Computed values

crystal  observed  functional  computed bandgap energy [eV]
ReO3-type aluminium fluoride  AlF3 (R-3c): band gap = 11.0 eV (approximate value)  HSE06@PBE  9.9